According to HSE06 ΔSCF on r2SCAN geometries, a Ga atom (neighbours O at 1.79, 1.81 and 1.85 Å; H at 1.69 Å; nearest metal Ga at 3.02 Å; 1.69 Å from the defect) at an O vacancy holding one H (charge -1; as H on metal; the missing O was bonded to 2 Ga and 1 Zn; nearest metals Ga at 1.7 Å, Ga at 1.8 Å, Zn at 3.1 Å, Zn at 3.3 Å and In at 3.4 Å) in low-density amorphous structure of InGaZnO4 at 5.24 grams per cubic centimetre (remark: not checked against measurements; a learned potential made the glass; metals trap two of the electrons, and in HSE06 such forms are almost never as stable as charge +1; without the cell's charged background, about 0.2 eV higher per unit of positive charge) has a core-level Ga 2p binding-energy shift (relative to its element's mean in the defect-free film) of 0.00 eV.